Computed values

At the r2SCAN+D4 level, Cl4GaN5S5 (space group P1) shows an atomic volume of 22 Å³/atom.